Computed values

Calculations on BiLaCs2S4 in P2/m, #10 with r2SCAN yield an avg. NN distance at the S site (3 neighbors) of 2.897 Å.